According to r2SCAN molecular dynamics, the recoil ejection of Mo from the surface of N/Mo(100) at a coverage of 7.6 atoms/nm² (kick along the outward normal to the Mo atom, which has 9 Mo-Mo and 4 Mo-N bonds to the surface and lies 0.35 Å below the highest atom, 0.79 nm² cell at 0 K, one trajectory after a recoil of 7.991 eV) has a kinetic energy of Mo along the surface normal at t = 155.66 fs of 0.78 eV and a kinetic energy of Mo along the surface normal at t = 197.76 fs of 0.61 eV.
At the DFT-PBEsol level, boundary diffusion of Sb in fcc Ir along the Σ11 (113)[1-10] symmetric tilt boundary (remark: the same calculation in r2SCAN missed its lab check) shows a ΔE_sub of Sb relative to the most stable Sb state there of 0.00 eV and a relative energy of the substitutional Sb–vacancy pair on Ir sites, referenced to the most stable Sb state there of 0.70 eV.
At the r2SCAN molecular dynamics level, the recoil ejection of SiBr from the surface of silicon (100) (clean p(2×2) asymmetric-dimer starting surface, HBr uptake 0.8 nm⁻²) (kick along the outward normal to the group SiBr as a whole, which has 3 Si-Si bonds to the surface and whose Si lies 2.09 Å below the highest atom, 1.18 nm² cell at 0 K, one trajectory after a recoil of 17.86 eV) shows a vertical displacement of SiBr at 74.77 fs of 3.51 Å, a vertical displacement of SiBr at 89.33 fs of 4.07 Å, a vertical displacement of SiBr at 102.41 fs of 4.56 Å and a vertical displacement of SiBr at 115.61 fs of 5.04 Å.
According to harmonic transition-state theory on RPBE//rev-vdW-DF2, N2H4* → NH2NH* + H* on Ru(10-15) precovered with 1.2 dmpd nm⁻² (1.69 nm² cell, dmpd: 2,4-dimethylpentadienyl) has a log10 of the forward rate coefficient in s⁻¹ at 200 °C of 7.8, a log10 of the forward rate coefficient in s⁻¹ at 300 °C of 8.8, a log10 of the forward rate coefficient in s⁻¹ at 400 °C of 9.5 and a log₁₀(k_−1/s⁻¹), reverse step, per site with θ = 1 for each reacting adsorbate, T = 300 °C of 3.6.
At the HSE06-D3(BJ)//r2SCAN+rVV10 level, the reaction Cu(SCH3)* → Cu vacancy + Cu(SCH3)(g) at a top Cu atom (originally bonded to 3 Cl) on CuCl surface with (110) orientation (1.60 nm² cell) (remark: not checked against measurements; the whole slab distorted, so it may not be the real surface) shows an energy cost of releasing the etch product from the surface into the gas phase of 3.75 eV.
According to DD-RSH-CAM + a hydrogenic model with r2SCAN's band mass, a Ba-on-Bi substitution in rhombohedral dibismuth tritelluride (No. 166) (remark: spin-orbit coupling matters here, and is left out; this method missed its lab check) has an acceptor level (0/-) above Ev of 0.00 eV and an acceptor level (0/-) below Ec of 0.70 eV.
At the HSE06 on r2SCAN+rVV10 geometries level, (Ca, Si)-codoped w-AlN with Ca on 16.7% and Si on 16.7% of cation sites ((0001) film at +1% biaxial strain, one quasi-random Al32Ca8Si8N48 cell, lowest unconstrained path found for polarization reversal in 48 formula units) (remark: not checked against measurements) shows a barrier height for polarization switching of 68.0 meV per formula unit.
At the r2SCAN+rVV10 level, perovskite (SrTiO3)_8 containing 1 Sr-site Ba and 1 Ti-site Zr (one quasi-random cell, stress-free) (remark: not checked against measurements) shows a ΔE vs. 0.875 SrTiO3 (perovskite) + 0.125 BaZrO3 (perovskite) of 82.3 meV per formula unit.
At the ωB97M-V/SMD//B3LYP-D4 level, the intermediate along the hydrolytic pathway breaking the Si-O bond of Si(OH)2F-OSiH3 (cluster model for SiO2) by water in aqueous medium (no further explicit waters, etchant at 1 mol/L, associative path; at this point: adduct) shows a Si-O WBO (bond to leaving group) of 0.69, a q_IAO(central Si) of 1.94 e and an IAO atomic charge on the departing O atom of -1.03 e.
According to DFT-r2SCAN, a near-interface hydrogen interstitial in SiO2/4H-SiC(1-100) (1.7 Å into the amorphous SiO2 from interface 1, bonded to 1 O at charge +1, bonded to 1 O at charge -1, Fermi level at the VBM of 4H-SiC, against H2 molecules) (remark: one site in one model; not checked against measurements) has a defect formation energy E_f for q = +1 of -0.51 eV.
According to r2SCAN+rVV10, polar o-HfO2 co-doped on the cation sublattice with La (6.25%) and Nb (6.25%) ((001) film at +2% biaxial strain, one quasi-random Hf28La2Nb2O64 cell, lowest unconstrained path found for polarization reversal in 32 formula units) has a cell volume per cation at the saddle point of 35.03 Å^3 and a calculated band-gap energy (at the transition state) of 3.61 eV.
According to r2SCAN+rVV10, the reaction (O)2Ta(NMe2)3* + H2O → (O)2Ta(NMe2)2(OH)* + HNMe2 (co-reactant's ligand exchange; following O-H* + Ta(NMe2)5 → O-Ta(NMe2)4* + HNMe2 and then O-H* + O-Ta(NMe2)4* → (O)2Ta(NMe2)3* + HNMe2; the grafted Ta is bonded to two O of the surface) on amorphous SiO2 with 4.1 OH per nm² (1.45 nm² cell) (remark: one patch of a glass that a learned potential made) has an E_HOMO (slab, vs. vacuum, before reaction) of -5.45 eV, a lowest unoccupied orbital energy of the unreacted slab on the vacuum scale of -1.56 eV and an outward dipole moment of the cell at the transition state relative to the unreacted surface of -0.11 e Å.